Computed values

[PBEsol ΔSCF on r2SCAN+rVV10 geometries] amorphous Al2O3 surface at a coverage of 7.2 OH per nm², C atom (in a molecule with no bond to the surface; bonded to 2 H and 2 C) of intact adsorbed (2,4-dimethylpentadienyl)(ethylcyclopentadienyl)ruthenium, surface coverage 0.90 nm⁻² (remark: its lab check passed, but had no case like this; one small patch, and a learned potential made the glass; the surface is metastable, as it has a lower form): C 1s binding energy (referenced to the vacuum level of the adsorbate-free surface, calibrated to one measured line) = 289.93 eV
[PBEsol ΔSCF on r2SCAN+rVV10 geometries] bare β-Si3N4(0001), C atom (in C2H8NSi; bonded to 3 H and N; one of 2 alike) of reacted SiH3(NMe2) (split into C2H8NSi (on N and Si) and H (on Si)), coverage 0.67 per nm² (remark: its lab check passed, but had no case like this; the surface is metastable, as it has a lower form; other products may be lower): C 1s binding energy (referenced to the vacuum level of the adsorbate-free surface, calibrated to one measured line) = 291.75 eV
[r2SCAN ΔSCF on r2SCAN+rVV10 geometries] silanol-terminated SiO2 (α-cristobalite, (101) face) with 4.9 single ≡Si–OH sites per nm², C atom (in C8H17FeN2; bonded to 3 H and C; C-C 1.53 Å; one of 4 alike) of the adsorbed product of the step O-H* + Fe(iPr-amd)2 → O-Fe(iPr-amd)* + HiPr-amd (iPr-amd = N,N'-diisopropylacetamidinato), surface coverage 0.61 nm⁻² (remark: its lab check passed, but had no case like this; the product may have lower forms; less sure, as electrons probably drifted into a level that the hole pulls down): C 1s binding energy (referenced to the vacuum level of the adsorbate-free surface, calibrated to one measured line) = 289.94 eV
[r2SCAN ΔSCF on r2SCAN+rVV10 geometries] amorphous HfO2 surface at a coverage of 6.7 OH per nm², C atom (in C6H17HfN2O; bonded to 2 H, N and C; 1.1 Å below the adsorbate-free surface's top heavy atom) of the adsorbed product of the step O-Hf(NEtMe)3* + H2O → O-Hf(NEtMe)2(OH)* + HNEtMe (earlier: Hf(NEtMe)4 binds at O-H and loses NEtMe as HNEtMe), surface coverage 0.84 nm⁻² (remark: its lab check passed, but had no case like this; one small patch, and a learned potential made the glass; the product may have lower forms): C 1s binding energy (referenced to the vacuum level of the adsorbate-free surface, calibrated to one measured line) = 289.63 eV
[RPBE ΔSCF on r2SCAN+rVV10 geometries] Ru(0001)-p(2×2)-O (θ = 1/4, hcp sites), C atom (in C8H20N2Si; bonded to 2 H, N and C; C-N 1.47 Å, C-C 1.52 Å; one of 2 alike) of reacted SiH2(NEt2)2 (split into C8H20N2Si (on O and Ru) and 2 × H (on Ru)), surface coverage 0.57 nm⁻² (remark: its lab check passed, but had no case like this; other products may be lower): BE(C 1s) relative to the Fermi edge with single-line experimental calibration = 285.43 eV
[PBEsol ΔSCF on r2SCAN+rVV10 geometries] Si(100)-(2×1), with one H on each dimer atom, C atom (in C5H7NiO2; bonded to O and 2 C; one of 2 alike) of the adsorbed product of the step Si-H* + Ni(acac)2 → Si-Ni(acac)* + Hacac, coverage 0.85 per nm² (remark: its lab check passed, but had no case like this; the product may have lower forms; less sure, as electrons probably drifted into a level that the hole pulls down): C 1s binding energy (referenced to the vacuum level of the adsorbate-free surface, calibrated to one measured line) = 290.70 eV
[HSE06 ΔSCF on r2SCAN+rVV10 geometries] surface-hydroxylated m-ZrO2(-111) (4.5 OH_br/nm²), C atom (bonded to H and 2 C; one of 4 alike) of intact adsorbed benzotriazole, surface coverage 0.75 nm⁻² (remark: its lab check passed, but had no case like this; at best metastable, as a reacted form is lower; a bond of the surface opens): C 1s binding energy (referenced to the vacuum level of the adsorbate-free surface, calibrated to one measured line) = 290.09 eV
[HSE06 ΔSCF on r2SCAN+rVV10 geometries] hydroxylated w-ZnO(0001) with a bridging OH coverage of 5.6 nm⁻², C atom (in C4H13N2OSn; bonded to 3 H and N; one of 4 alike) of the adsorbed product of the step O-Sn(NMe2)3* + H2O → O-Sn(NMe2)2(OH)* + HNMe2 (earlier: Sn(NMe2)4 binds at O-H and loses NMe2 as HNMe2), surface coverage 0.92 nm⁻² (remark: its lab check passed, but had no case like this; the slab has an unscreened polarization field; the slab's own field lowers the top's lines by roughly 0.2 eV against the substrate's; the product may have lower forms): C 1s binding energy (referenced to the vacuum level of the adsorbate-free surface, calibrated to one measured line) = 288.72 eV
[r2SCAN ΔSCF on r2SCAN+rVV10 geometries] bare Cu(111), C atom (bonded to 3 H and C; one of 4 alike) of intact adsorbed Hf(NEtMe)4, coverage 0.67 per nm² (remark: its lab check passed, but had no case like this; the hole is probably overscreened in this small cell; a charge-transfer final state, so the main line may lie higher): BE(C 1s) relative to the Fermi edge with single-line experimental calibration = 285.71 eV
[r2SCAN ΔSCF on r2SCAN+rVV10 geometries] Mo(110) (clean surface), C atom (bonded to 2 H and C, and to 3 Mo of the surface; one of 2 alike) of intact adsorbed (2,4-dimethylpentadienyl)(ethylcyclopentadienyl)ruthenium, surface coverage 0.89 nm⁻² (remark: its lab check passed, but had no case like this; partly dissociated, with a bond stretched by over 18%): BE(C 1s) relative to the Fermi edge with single-line experimental calibration = 284.34 eV
[PBEsol ΔSCF on r2SCAN+rVV10 geometries] bare rutile TiO2(110), C atom (in C3H9Si; bonded to 3 H and Si; C-Si 1.88 Å) of reacted SiMe3Cl (split into C3H9Si (on O) and Cl (on Ti)), coverage 0.87 per nm² (remark: its lab check passed, but had no case like this; other products may be lower): C 1s binding energy (referenced to the vacuum level of the adsorbate-free surface, calibrated to one measured line) = 289.52 eV